Within HSE06, GdTa3O9 [P21/m] is found to have a computed energy band gap of 4.88 eV. Within r²SCAN+rVV10, ScTe2 [P-3m1] is found to have an incompressibility of 28 GPa. Cu2ZrTe3 [C2/m] was studied in r2SCAN, where its volume equals 25.4 Å3/atom. Within r2SCAN, an interstitial Br atom in Fe2CoSn [F-43m] (remark: with the framework broken) is found to have a binding energy of an extra bromine atom to the host lattice of -6.33 eV. The (102) surface of Ba3MgTl [Pmc21] was studied in r²SCAN+rVV10, where its surface formation energy equals 0.47 J/m^2. InSn2Bi(114) [I-42d] was studied in r²SCAN+rVV10, where its surface formation energy equals 0.57 J/m^2. Within r2SCAN, ordered Mg0.75Hg0.25Te [I-42m] is found to have a volume of 34.2 Å3/atom. In3GeO6(12-32) [R-3] was studied in r2SCAN, where its surface formation energy equals 0.68 J/m^2.